When the adsorbed product of the step BCl3 → BCl2* + Cl* on bare TiN(100) (coverage 0.86 per nm²) is calculated with r²SCAN on r²SCAN+rVV10 geometries (remark: the product may have lower forms), the surface work function in the presence of the adsorbate is 4.20 eV. When the aqueous cleavage of the Sc-O bond of Sc(OH)2(H2O)-OSc(OH)2(H2O) (a cluster model of Sc2O3) by HF2⁻ (3 further explicit waters, etchant at 1 mol/L, a path on which the metal first binds the new group) is calculated with PBE0-D3(BJ)/SMD//B3LYP-D4 (remark: this method missed its lab check; includes the metal's uptake of water; the metal may hold too few waters; forms with a further bridge, which can be much lower, were left out), the G(reactant complex) − G(separated reactants) at 25 °C is -60.5 kJ mol⁻¹, the ΔG of TS1 for Sc-F bond formation at 25 °C with respect to the separate reactants is -25.0 kJ mol⁻¹ and the free energy at 25 °C of the third activated complex (cleavage of the Sc-O bond) with the separated reactants taken as zero is -70.5 kJ mol⁻¹.